Calculated properties

## Ti3Te2O12 (P321), O vacancy defect (Vac_O)
the study of a defect in HSE06 (with r2SCAN's lattice and size correction) results
HSE06 donor charge transition level below the conduction band minimum: 1.59 eV

## NaLaMgTeO6 (Pc), O vacancy defect (Vac_O)
the study of a defect in HSE06 (with r2SCAN's lattice and size correction) results
HSE06 donor charge transition level below the conduction band minimum: 2.67 eV
depth of the deepest anion vacancy level from the nearest band edge (HSE06): 2.30 eV

## Cu3Be2B3Te8 (P-4), H in an interstitial position (H_i)
the study of a defect in HSE06 (with r2SCAN+rVV10's lattice and size correction) results
HSE06 donor charge transition level below the conduction band minimum: 1.76 eV
formation energy of interstitial H⁺ at the valence band maximum (HSE06, relative to H2 gas): 1.90 eV

## Cu2MgSiTe4 (Pmn21), interstitial H
the study of a defect in HSE06 (with r2SCAN+rVV10's lattice and size correction) results
HSE06 donor charge transition level below the conduction band minimum: 1.24 eV
E_A − E_VBM of the defect (HSE06): 0.41 eV
min(E_T − E_V, E_C − E_T) for the deepest defect level in HSE06: 0.41 eV
formation energy of interstitial H⁺ at the valence band maximum (HSE06, relative to H2 gas): 1.53 eV